At the DFT (r2SCAN) level, tetragonal lanthanum rhodium phosphide (LaRhP) in No. 109 shows an absorptive part of the interband relative permittivity at 3 eV of 10 and an absorptive part of the interband relative permittivity at 5 eV of 8.6.
At the DFT (r2SCAN) level, tetragonal intermetallic ScZrAl in No. 129 shows an absorptive part of the interband relative permittivity at 3 eV of 13 and an absorptive part of the interband relative permittivity at 5 eV of 6.7.
At the DFT (r2SCAN) level, rhombohedral intermetallic Zr$_6$RhGa in No. 148 shows an absorptive part of the interband relative permittivity at 3 eV of 13 and an absorptive part of the interband relative permittivity at 5 eV of 8.0.
At the DFT (r2SCAN) level, orthorhombic intermetallic Hf$_3$Nb$_3$Al$_2$ in No. 47 shows an absorptive part of the interband relative permittivity at 0.5 eV of 68, an absorptive part of the interband relative permittivity at 0.75 eV of 50, an absorptive part of the interband relative permittivity at 1 eV of 36, an absorptive part of the interband relative permittivity at 1.25 eV of 33, an absorptive part of the interband relative permittivity at 1.5 eV of 31 and an absorptive part of the interband relative permittivity at 2 eV of 25.
According to DFT (r2SCAN), monoclinic yttrium scandium sulfide (YSc$_5$S$_6$) in No. 12 has an absorptive part of the interband relative permittivity at 0.5 eV of 12, an absorptive part of the interband relative permittivity at 0.75 eV of 3.9, an absorptive part of the interband relative permittivity at 1 eV of 2.2, an absorptive part of the interband relative permittivity at 1.25 eV of 1.8, an absorptive part of the interband relative permittivity at 1.5 eV of 1.6 and an absorptive part of the interband relative permittivity at 2 eV of 1.7.
At the DFT (r2SCAN) level, Nb12InAl3 in Pmmm shows an absorptive part of the interband relative permittivity at 0.5 eV of 125, an absorptive part of the interband relative permittivity at 0.75 eV of 57, an absorptive part of the interband relative permittivity at 1 eV of 34, an absorptive part of the interband relative permittivity at 1.25 eV of 33, an absorptive part of the interband relative permittivity at 1.5 eV of 29 and an absorptive part of the interband relative permittivity at 2 eV of 27.
According to DFT (r2SCAN), tetragonal intermetallic Ti$_3$Mo$_2$Pd in No. 123 has an absorptive part of the interband relative permittivity at 3 eV of 18 and an absorptive part of the interband relative permittivity at 5 eV of 13.
According to DFT (r2SCAN), Pd7Pt5 in C2/m has an absorptive part of the interband relative permittivity at 3 eV of 9.3 and an absorptive part of the interband relative permittivity at 5 eV of 4.5.
At the DFT (r2SCAN) level, tetragonal intermetallic Mg$_2$Pd$_3$ in No. 123 shows an absorptive part of the interband relative permittivity at 0.5 eV of 45, an absorptive part of the interband relative permittivity at 0.75 eV of 36, an absorptive part of the interband relative permittivity at 1 eV of 30, an absorptive part of the interband relative permittivity at 1.25 eV of 20, an absorptive part of the interband relative permittivity at 1.5 eV of 16 and an absorptive part of the interband relative permittivity at 2 eV of 12.
At the DFT (r2SCAN) level, Ag2ZnAl in Imm2 shows an absorptive part of the interband relative permittivity at 0.5 eV of 21, an absorptive part of the interband relative permittivity at 0.75 eV of 24, an absorptive part of the interband relative permittivity at 1 eV of 21, an absorptive part of the interband relative permittivity at 1.25 eV of 18, an absorptive part of the interband relative permittivity at 1.5 eV of 25 and an absorptive part of the interband relative permittivity at 2 eV of 25.
At the DFT (r2SCAN) level, Cu4AlSi in Cmcm shows an absorptive part of the interband relative permittivity at 3 eV of 9.6 and an absorptive part of the interband relative permittivity at 5 eV of 7.3.
According to DFT (r2SCAN), ScTi2V in P4/mmm has an absorptive part of the interband relative permittivity at 3 eV of 19 and an absorptive part of the interband relative permittivity at 5 eV of 6.5.